| formula | space group | method | average volume per atom [Å³/atom] |
|---|---|---|---|
| Hf5ZrCN5 | Cm | PET-MAD-S 1.6 (machine-learned potential) | 11.9 |
| NiRuHf2 | P4/mmm | PET-OMat-S (machine-learned potential) | 16.6 |